Formula & Space group & Functional & Result \\
\hline
Zn$_6$AuPd & P4/mmm, no. 123 & r²SCAN & interband imaginary permittivity ε″ at 0.5 eV 106; interband imaginary permittivity ε″ at 0.75 eV 30; interband imaginary permittivity ε″ at 1 eV 12; interband imaginary permittivity ε″ at 1.25 eV 12; interband imaginary permittivity ε″ at 1.5 eV 16; interband imaginary permittivity ε″ at 2 eV 14 \\
Heusler SnCrRu$_2$ & - & r²SCAN & interband imaginary permittivity ε″ at 3 eV 23; interband imaginary permittivity ε″ at 5 eV 7.2 \\
Mn$_5$MoTa$_6$ & Cmmm, no. 65 & r²SCAN & interband imaginary permittivity ε″ at 3 eV 28; interband imaginary permittivity ε″ at 5 eV 17 \\
V$_3$C & Cmcm, no. 63 & r²SCAN & interband imaginary permittivity ε″ at 3 eV 21; interband imaginary permittivity ε″ at 5 eV 11 \\
ZnNa$_2$F$_5$ & Immm, no. 71 & r²SCAN & interband imaginary permittivity ε″ at 3 eV 1.8; interband imaginary permittivity ε″ at 5 eV 0.01 \\
Hf$_3$Ge$_2$P & Immm, no. 71 & r²SCAN & interband imaginary permittivity ε″ at 3 eV 16; interband imaginary permittivity ε″ at 5 eV 13 \\
Ni$_2$CaP$_4$ & I4/mmm, no. 139 & r²SCAN & interband imaginary permittivity ε″ at 0.5 eV 36; interband imaginary permittivity ε″ at 0.75 eV 22; interband imaginary permittivity ε″ at 1 eV 14; interband imaginary permittivity ε″ at 1.25 eV 11; interband imaginary permittivity ε″ at 1.5 eV 14; interband imaginary permittivity ε″ at 2 eV 13 \\
bcc rubidium & - & r²SCAN & interband imaginary permittivity ε″ at 0.5 eV 0.00; interband imaginary permittivity ε″ at 0.75 eV 0.02; interband imaginary permittivity ε″ at 1 eV 0.12; interband imaginary permittivity ε″ at 1.25 eV 0.26; interband imaginary permittivity ε″ at 1.5 eV 0.31; interband imaginary permittivity ε″ at 2 eV 0.24 \\
AuPd$_2$Te$_3$ & P-3m1, no. 164 & r²SCAN & interband imaginary permittivity ε″ at 0.5 eV 49; interband imaginary permittivity ε″ at 0.75 eV 43; interband imaginary permittivity ε″ at 1 eV 46; interband imaginary permittivity ε″ at 1.25 eV 45; interband imaginary permittivity ε″ at 1.5 eV 48; interband imaginary permittivity ε″ at 2 eV 28 \\
RhNbTaTi & P4mm, no. 99 & r²SCAN & interband imaginary permittivity ε″ at 0.5 eV 96; interband imaginary permittivity ε″ at 0.75 eV 74; interband imaginary permittivity ε″ at 1 eV 59; interband imaginary permittivity ε″ at 1.25 eV 48; interband imaginary permittivity ε″ at 1.5 eV 32; interband imaginary permittivity ε″ at 2 eV 22 \\
Ga$_2$Zn$_2$Sr$_3$ & C2/m, no. 12 & r²SCAN & interband imaginary permittivity ε″ at 0.5 eV 49; interband imaginary permittivity ε″ at 0.75 eV 28; interband imaginary permittivity ε″ at 1 eV 20; interband imaginary permittivity ε″ at 1.25 eV 20; interband imaginary permittivity ε″ at 1.5 eV 19; interband imaginary permittivity ε″ at 2 eV 13 \\
Ni$_2$Sr$_3$P$_3$ & Cmcm, no. 63 & r²SCAN & interband imaginary permittivity ε″ at 3 eV 7.1; interband imaginary permittivity ε″ at 5 eV 6.5 \\
TiWRh6 & P4/mmm & r²SCAN & interband imaginary permittivity ε″ at 3 eV 32; interband imaginary permittivity ε″ at 5 eV 7.8 \\
Zn$_2$Ir$_4$ZrMg & P4/mmm, no. 123 & r²SCAN & interband imaginary permittivity ε″ at 3 eV 15; interband imaginary permittivity ε″ at 5 eV 9.6 \\
Pb$_3$Au & I-42m, no. 121 & r²SCAN & interband imaginary permittivity ε″ at 3 eV 13; interband imaginary permittivity ε″ at 5 eV 4.0 \\
Au$_2$Cu$_5$Pd & I4/mmm, no. 139 & r²SCAN & interband imaginary permittivity ε″ at 3 eV 7.9; interband imaginary permittivity ε″ at 5 eV 4.8 \\